Compound & Case & Theory & Remark & ²H NMR quadrupolar coupling parameter C_Q [MHz] & Quadrupolar asymmetry parameter η$_Q$ \\
\hline
a-In-Ga-O (cation ratio In:Ga = 1:5) & H atom (of a hydroxyl; nearest O at 0.998 and 1.68 Å; its O has Ga at 1.99 Å (which has 5 O), Ga at 1.99 Å (4 O), Ga at 2.03 Å (5 O)) at an O vacancy with two H 4.2 and 7.2 Å away (charge +2; as one H on metal and a hydroxyl; the missing O was bonded to 3 Ga; the metals nearest to the vacant site are Ga at 1.9 Å, Ga at 2.2 Å, Ga at 2.3 Å, Ga at 3.0 Å and Ga at 3.0 Å) & LAK on r2SCAN geometries & such values missed their lab check, which had only other elements; a learned potential made the glass & 0.188 & 0.15 \\
amorphous In-Ga-Zn oxide (In:Ga:Zn = 3:2:1) & H atom (neighbours In at 1.79 Å (which has 5 O), Ga at 1.91 Å (4 O); nearest O at 2.29 and 2.39 Å) at interstitial H (charge -1; as H on metal; nearest metals In at 1.8 Å, Ga at 1.9 Å, Ga at 2.3 Å, In at 2.6 Å and Ga at 3.7 Å) & LAK on r2SCAN geometries & such values missed their lab check, which had only other elements; a learned potential made the glass; usually not the lowest form at this charge; includes a lasting rearrangement of the glass & 0.046 & 0.48 \\
a-In–Ga–Zn–O with cation ratio In:Ga:Zn = 1:4:1 & H atom (neighbours Ga at 1.55 Å (which has 3 O); nearest O at 2.73 and 2.88 Å; H at 2.28 Å) at an O vacancy holding two H (charge 0; as two H on metals; the missing O was bonded to 3 Ga; nearest metals Ga at 2.1 Å, Ga at 2.3 Å, Ga at 2.9 Å, Zn at 3.0 Å and Ga at 3.2 Å) & LAK on r2SCAN geometries & such values missed their lab check, which had only other elements; a learned potential made the glass; includes a lasting rearrangement of the glass & 0.078 & 0.03 \\
In$_2$O$_3$ with an amorphous structure & H atom (neighbours In at 1.92 Å (which has 6 O), In at 1.93 Å (5 O); nearest O at 2.41 and 2.60 Å) at an O vacancy with one H 3.8 Å away (charge -1; as H on metal; the missing O was bonded to 3 In; the metals nearest to the vacant site are In at 1.8 Å, In at 1.9 Å, In at 2.2 Å, In at 3.5 Å and In at 3.5 Å) & HSE06 on r2SCAN geometries & such values missed their lab check, which had only other elements; a learned potential made the glass; it may ionize in a larger cell; metals trap two of the electrons, and in HSE06 such forms are almost never as stable as charge +1 & 0.044 & 0.45 \\
a-In-Zn-O (cation ratio In:Zn = 1:1) & H atom (of a hydroxyl; nearest O at 1.010 and 1.53 Å; its O has In at 2.07 Å (which has 5 O), In at 2.30 Å (6 O), In at 2.47 Å (6 O)) at interstitial H (charge +1; as a hydroxyl; nearest metals In at 2.6 Å, Zn at 2.6 Å, In at 2.6 Å, In at 2.7 Å and In at 3.2 Å) & LAK on r2SCAN geometries & such values missed their lab check, which had only other elements; a learned potential made the glass & 0.161 & 0.11 \\
amorphous In-Ga-Zn oxide (In:Ga:Zn = 4:2:3) & H atom (of a hydroxyl; nearest O at 0.973 and 2.35 Å; its O has Zn at 1.99 Å (which has 4 O), In at 2.24 Å (4 O), In at 2.44 Å (6 O)) at interstitial H (charge -1; as a hydroxyl; nearest metals Zn at 2.4 Å, In at 2.7 Å, In at 2.8 Å, In at 2.8 Å and Ga at 3.4 Å) & LAK on r2SCAN geometries & such values missed their lab check, which had only other elements; a learned potential made the glass; it may ionize in a larger cell; metals trap two of the electrons, and in HSE06 such forms are almost never as stable as charge +1; includes a lasting rearrangement of the glass & 0.280 & 0.03 \\
a-In–Ga–Zn–O with cation ratio In:Ga:Zn = 10:1:1 & H atom (neighbours In at 1.81 Å (which has 5 O); nearest O at 2.51 and 2.70 Å) at interstitial H (charge -1; as H on metal; nearest metals In at 1.8 Å, In at 2.6 Å, In at 2.9 Å, In at 3.0 Å and In at 3.1 Å) & r2SCAN & such values missed their lab check, which had only other elements; a learned potential made the glass; the structure isn't a minimum in HSE06; usually not the lowest form at this charge & 0.048 & 0.04 \\
a-Ga-Zn-O (cation ratio Ga:Zn = 5:1) & H atom (of a hydroxyl; nearest O at 0.997 and 1.71 Å; its O has Ga at 1.86 Å (which has 5 O), Ga at 1.94 Å (5 O)) at interstitial H (charge +1; as a hydroxyl; nearest metals Ga at 2.3 Å, Ga at 2.3 Å, Ga at 2.5 Å, Ga at 3.3 Å and Ga at 3.3 Å) & r2SCAN & such values missed their lab check, which had only other elements; a learned potential made the glass & 0.198 & 0.19 \\
melt-quenched amorphous InGaZnO$_4$ (quench rate 3 K/ps) & H atom (of a hydroxyl; nearest O at 0.974 and 2.02 Å; its O has Zn at 2.10 Å (which has 4 O), In at 2.17 Å (5 O), In at 2.65 Å (6 O)) at interstitial H (charge +1; as a hydroxyl; nearest metals Ga at 2.4 Å, Zn at 2.5 Å, In at 2.6 Å, In at 3.1 Å and Zn at 3.1 Å) & r2SCAN & such values missed their lab check, which had only other elements; a learned potential made the glass & 0.273 & 0.03 \\
amorphous In-Zn oxide (In:Zn = 5:1) & H atom (neighbours Zn at 1.70 Å (which has 3 O), In at 1.90 Å (5 O), In at 2.26 Å (5 O); nearest O at 2.35 and 2.39 Å) at interstitial H (charge -1; as H on metal; nearest metals Zn at 1.7 Å, In at 1.9 Å, In at 2.3 Å, In at 3.1 Å and In at 3.4 Å) & LAK on r2SCAN geometries & such values missed their lab check, which had only other elements; a learned potential made the glass; usually not the lowest form at this charge & -0.046 & 0.81 \\
a-Ga-Zn-O (cation ratio Ga:Zn = 1:1) & H atom (neighbours Ga at 1.54 Å (which has 3 O); nearest O at 2.71 and 2.78 Å) at an O vacancy holding one H (charge -1; as H on metal; the missing O was bonded to 2 Ga and 1 Zn; nearest metals Zn at 1.7 Å, Ga at 1.7 Å, Ga at 2.1 Å, Zn at 3.4 Å and Ga at 3.5 Å) & r2SCAN & such values missed their lab check, which had only other elements; a learned potential made the glass; metals trap two of the electrons & 0.081 & 0.07 \\
a-In–Ga–Zn–O with cation ratio In:Ga:Zn = 2:1:2 & H atom (of a hydroxyl; nearest O at 0.987 and 1.78 Å; its O has Zn at 1.94 Å (which has 4 O), In at 2.06 Å (5 O)) at interstitial H (charge +1; as a hydroxyl; nearest metals Zn at 2.5 Å, In at 2.7 Å, Zn at 2.7 Å, In at 2.8 Å and In at 3.5 Å) & LAK on r2SCAN geometries & such values missed their lab check, which had only other elements; a learned potential made the glass; includes a lasting rearrangement of the glass & 0.224 & 0.09 \\
a-In–Ga–Zn–O with cation ratio In:Ga:Zn = 2:1:3 & H atom (of a hydroxyl; nearest O at 0.973 and 1.88 Å; its O has Zn at 1.93 Å (which has 5 O), In at 2.10 Å (6 O)) at interstitial H (charge +1; as a hydroxyl; nearest metals Zn at 2.6 Å, Ga at 2.8 Å, In at 2.8 Å, In at 2.8 Å and Ga at 2.9 Å) & LAK on r2SCAN geometries & such values missed their lab check, which had only other elements; a learned potential made the glass; includes a lasting rearrangement of the glass & 0.261 & 0.06 \\
a-In-Ga-O (cation ratio In:Ga = 2:1) & H atom (neighbours Ga at 1.56 Å (which has 4 O), In at 2.09 Å (5 O); nearest O at 2.45 and 2.45 Å) at interstitial H (charge -1; as H on metal; nearest metals Ga at 1.6 Å, In at 2.1 Å, Ga at 3.0 Å, Ga at 3.1 Å and Ga at 3.4 Å) & HSE06 on r2SCAN geometries & such values missed their lab check, which had only other elements; a learned potential made the glass; usually not the lowest form at this charge & 0.096 & 0.09 \\
a-In–Ga–Zn–O with cation ratio In:Ga:Zn = 3:1:1 & H atom (neighbours In at 1.75 Å (which has 4 O), In at 2.44 Å (5 O); nearest O at 2.36 and 2.48 Å) at an O vacancy with one H 2.7 Å away (charge -1; as H on metal; the missing O was bonded to 4 In; the metals nearest to the vacant site are In at 1.9 Å, In at 2.3 Å, In at 2.6 Å, In at 2.7 Å and In at 2.8 Å) & r2SCAN & such values missed their lab check, which had only other elements; a learned potential made the glass; it may ionize in a larger cell; metals trap two of the electrons, and in HSE06 such forms are almost never as stable as charge +1 & 0.053 & 0.25 \\
a-In–Ga–Zn–O with cation ratio In:Ga:Zn = 3:1:2 & H atom (neighbours Zn at 1.74 Å (which has 4 O), In at 1.75 Å (4 O); nearest O at 2.24 and 2.38 Å) at interstitial H (charge -1; as H on metal; nearest metals Zn at 1.7 Å, In at 1.8 Å, In at 2.8 Å, In at 2.8 Å and Ga at 3.4 Å) & HSE06 on r2SCAN geometries & such values missed their lab check, which had only other elements; a learned potential made the glass; usually not the lowest form at this charge & 0.071 & 0.32 \\
amorphous Ga-Zn oxide (Ga:Zn = 1:5) & H atom (neighbours Ga at 1.58 Å (which has 3 O), Zn at 2.10 Å (2 O); nearest O at 2.77 and 2.77 Å) at an O vacancy holding two H (charge 0; as two H on metals; the missing O was bonded to 1 Ga and 3 Zn; nearest metals Zn at 1.6 Å, Ga at 2.0 Å, Zn at 2.2 Å, Zn at 2.3 Å and Ga at 3.3 Å) & HSE06 on r2SCAN geometries & such values missed their lab check, which had only other elements; a learned potential made the glass & 0.068 & 0.25 \\
amorphous In-Ga oxide (In:Ga = 1:1) & H atom (of a hydroxyl; nearest O at 0.982 and 1.77 Å; its O has Ga at 2.01 Å (which has 5 O), In at 2.13 Å (5 O), In at 2.44 Å (6 O)) at interstitial H (charge -1; as a hydroxyl; nearest metals Ga at 2.3 Å, Ga at 2.5 Å, In at 2.6 Å, Ga at 2.6 Å and In at 2.9 Å) & HSE06 on r2SCAN geometries & such values missed their lab check, which had only other elements; a learned potential made the glass; metals trap two of the electrons, and in HSE06 such forms are almost never as stable as charge +1; includes a lasting rearrangement of the glass & 0.231 & 0.06 \\
a-In-Zn-O (cation ratio In:Zn = 1:3) & H atom (neighbours Zn at 1.63 Å (which has 3 O), Zn at 1.73 Å (4 O); nearest O at 2.56 and 2.58 Å) at two interstitial H from a split H2 (charge 0; as one H on metal and a hydroxyl; the metals nearest to either H are Zn at 1.6 Å, Zn at 1.7 Å, Zn at 2.5 Å, Zn at 2.5 Å and In at 2.7 Å) & LAK on r2SCAN geometries & such values missed their lab check, which had only other elements; a learned potential made the glass; includes a lasting rearrangement of the glass & 0.087 & 0.03 \\
a-Ga-Zn-O (cation ratio Ga:Zn = 1:2) & H atom (neighbours Ga at 1.63 Å (which has 4 O), Zn at 1.77 Å (3 O); nearest O at 2.75 and 2.84 Å; H at 2.15 Å) at an O vacancy holding two H (charge 0; as two H on metals; the missing O was bonded to 2 Ga and 1 Zn; nearest metals Zn at 1.7 Å, Ga at 2.3 Å, Ga at 2.3 Å, Zn at 3.4 Å and Ga at 3.4 Å) & LAK on r2SCAN geometries & such values missed their lab check, which had only other elements; a learned potential made the glass & 0.087 & 0.14 \\
amorphous In-Ga-Zn oxide (In:Ga:Zn = 1:3:6) & H atom (of a hydroxyl; nearest O at 0.967 and 2.14 Å; its O has Zn at 2.01 Å (which has 5 O), Ga at 2.06 Å (6 O)) at interstitial H (charge -1; as a hydroxyl; nearest metals Zn at 2.5 Å, Ga at 2.5 Å, Zn at 2.5 Å, Ga at 2.7 Å and Zn at 3.0 Å) & HSE06 on r2SCAN geometries & such values missed their lab check, which had only other elements; a learned potential made the glass; metals trap two of the electrons, and in HSE06 such forms are almost never as stable as charge +1; includes a lasting rearrangement of the glass & 0.298 & 0.06 \\
amorphous In-Ga-Zn oxide (In:Ga:Zn = 2:3:1) & H atom (of a hydroxyl; nearest O at 0.980 and 2.02 Å; its O has Ga at 1.85 Å (which has 4 O), Zn at 2.11 Å (5 O)) at interstitial H (charge -1; as a hydroxyl; nearest metals Ga at 2.3 Å, Zn at 2.5 Å, Zn at 2.8 Å, Ga at 2.9 Å and In at 2.9 Å) & r2SCAN & such values missed their lab check, which had only other elements; a learned potential made the glass; it may ionize in a larger cell; metals trap two of the electrons, and in HSE06 such forms are almost never as stable as charge +1 & 0.252 & 0.05 \\
amorphous In-Ga-Zn oxide (In:Ga:Zn = 1:1:2) & H atom (neighbours Zn at 1.66 Å (which has 3 O), Zn at 1.81 Å (3 O); nearest O at 2.61 and 2.87 Å) at an O vacancy holding one H (charge +1; as H on metal; the missing O was bonded to 1 In and 2 Zn; nearest metals Zn at 1.9 Å, Zn at 1.9 Å, In at 2.8 Å, Ga at 3.2 Å and Ga at 3.4 Å) & HSE06 on r2SCAN geometries & such values missed their lab check, which had only other elements; a learned potential made the glass; the sign means little, as η is near 1 & 0.039 & 0.91 \\
a-In–Ga–Zn–O with cation ratio In:Ga:Zn = 4:1:1 & H atom (of a hydroxyl; nearest O at 0.983 and 1.89 Å; its O has In at 2.16 Å (which has 6 O), In at 2.32 Å (6 O), In at 2.48 Å (6 O)) at interstitial H (charge -1; as a hydroxyl; nearest metals In at 2.5 Å, In at 2.5 Å, Zn at 2.5 Å, In at 2.8 Å and In at 3.0 Å) & r2SCAN & such values missed their lab check, which had only other elements; a learned potential made the glass; metals trap two of the electrons, and in HSE06 such forms are almost never as stable as charge +1; includes a lasting rearrangement of the glass & 0.240 & 0.06 \\
a-In-Zn-O (cation ratio In:Zn = 1:5) & H atom (neighbours Zn at 1.74 Å (which has 3 O), In at 2.27 Å (5 O); nearest O at 2.75 and 2.96 Å) at an O vacancy holding one H (charge -1; as H on metal; the missing O was bonded to 1 In and 3 Zn; nearest metals Zn at 1.9 Å, Zn at 2.0 Å, Zn at 2.1 Å, In at 2.6 Å and Zn at 3.1 Å) & HSE06 on r2SCAN geometries & such values missed their lab check, which had only other elements; a learned potential made the glass; metals trap two of the electrons, and in HSE06 such forms are almost never as stable as charge +1 & 0.036 & 0.21 \\